Simulation summary

Within HISS, the (010) surface of Ba2ZnSn in P21/m (9.6 Å film) is found to have an ionization energy of 2.62 eV.
The (11-20) surface plane of Sc6TaO12 in R-3 (9.2 Å film) was studied in DFT-HSE06, where its ionization energy equals 6.31 eV.